compound & case & theory & remark & stable charge across the gap of amorphous InGaZn4O7 [e] \\
\hline
H_i point defect near the interface of a-Al2O3 on a-InGaZn4O7 & 2.2 Å from interface 1 in a-InGaZn4O7, bonded to 1 O for q = +1 and to 2 Ga for q = -1 & DFT-HSE06 & one site in one model; shallow levels aren't counted & 1 \\